Calculated properties

Crystal & System & Method & Remark & Result \\
\hline
plasma-free ALD of Ni metal on Ni(111) by successive pulses of Ni(CO)4, O2 and CH3OH & doses: 10 Pa for 2 s then 100 Pa for 10 s then 100 Pa for 10 s, with 5 s purges & a mean-field microkinetic model on RPBE//rev-vdW-DF2 (worse than guessing on published processes) & this model missed its lab check; the model has no sink for the precursor's carbon, so any that stays limits growth; saturation is unsure, as dense layers rebuild the surface; unlimited, CVD-like growth from an endless supply of gas & net Ni growth per cycle (100 °C) 740 atoms/nm²; net Ni growth per cycle (200 °C) 80000 atoms/nm²; net Ni growth per cycle (300 °C) 170000 atoms/nm²; net Ni growth per cycle (400 °C) 160000 atoms/nm² \\
thermal ALD of NiSi2 on Si-terminated NiSi2(111) from Ni(tmeda)Cl2, then SiH4 & doses: 10 Pa for 2 s then 100 Pa for 10 s, with 5 s purges, tmeda: tetramethylethylenediamine & a mean-field microkinetic model on r²SCAN+rVV10//rev-vdW-DF2 (worse than guessing on published processes) & this model missed its lab check; growth from the precursor alone may be false; the model has no sink for the precursor's carbon, so any that stays limits growth; some by-products' volatility is assumed; the precursor may be bound too weakly, as this method favours another spin; saturation is unsure, as dense layers rebuild the surface; no growth of NiSi2; that may be false, as this functional puts deposition too far uphill & net Ni growth per cycle (200 °C) 0.0056 atoms/nm² \\
thermal ALD of NiSi on Ni/Si-terminated NiSi(010) (axes b < a < c) from NiCp2, then SiH4, then H2 & doses: 10 Pa for 2 s then 100 Pa for 10 s then 100 Pa for 10 s, with 5 s purges & a mean-field microkinetic model on rev-vdW-DF2 (worse than guessing on published processes) & this model missed its lab check; growth from the precursor alone may be false; the model has no sink for the precursor's carbon, so any that stays limits growth; no growth of NiSi, with solid SiC favoured; that may be false, as this functional puts deposition too far uphill; not yet steady; a gap in growth may be false, as a full layer can jam in the model & net Ni growth per cycle (300 °C) 0.037 atoms/nm²; net Si growth per cycle (300 °C) 0.073 atoms/nm² \\